Simulation summary

a mean-field microkinetic model on rev-vdW-DF2 (worse than guessing on published processes) gives thermal ALD of Mo on Mo(110) from Mo((CH3)3CN)2(N(CH3)2)2, then O2, then CH3OH (doses: 10 Pa for 2 s then 100 Pa for 10 s then 100 Pa for 10 s, with 5 s purges) (remark: this model missed its lab check; the model has no sink for the precursor's carbon, so any that stays limits growth; saturation is unsure, as dense layers rebuild the surface; no growth of Mo, with solid MoO2 favoured; that may be false, as this functional puts deposition too far uphill) a net per-cycle Mo growth at 100 °C of 0.00 atoms/nm² and a net per-cycle Mo growth at 200 °C of 0.00 atoms/nm².
a mean-field microkinetic model on r2SCAN+rVV10//rev-vdW-DF2 (worse than guessing on published processes) gives the Mo₃Si film grown by thermal ALD from sequential MoO₂Br₂ and SiH₂Cl₂ exposures, in that order, on Si-terminated Mo₃Si(110) (doses: 10 Pa for 2 s then 100 Pa for 10 s, with 5 s purges) (remark: this model missed its lab check; some by-products' volatility is assumed; saturation is unsure, as dense layers rebuild the surface; no growth of Mo3Si, with solid SiO2 favoured; that may be false, as this functional puts deposition too far uphill; not yet steady) a net per-cycle Mo growth at 100 °C of 0.00 atoms/nm² and a net per-cycle Si growth at 100 °C of 0.0079 atoms/nm².
a mean-field microkinetic model on RPBE//rev-vdW-DF2 (worse than guessing on published processes) predicts that the thermal ALD cycle MoCl₄ → purge → SiH₂I₂ → purge for MoSi₂ on Si-terminated MoSi₂(112) of the tetragonal phase (doses: 10 Pa for 2 s then 100 Pa for 10 s, with 5 s purges) (remark: this model missed its lab check; some by-products' volatility is assumed; no growth of MoSi2; that may be false, as this functional puts deposition too far uphill; not yet steady) has a net per-cycle Mo growth at 100 °C of 0.00 atoms/nm², a net per-cycle Si growth at 100 °C of 0.00 atoms/nm², a net per-cycle Mo growth at 200 °C of 0.00 atoms/nm², a net per-cycle Si growth at 200 °C of -0.0080 atoms/nm², a net per-cycle Mo growth at 300 °C of -0.032 atoms/nm² and a net per-cycle Si growth at 300 °C of -0.063 atoms/nm².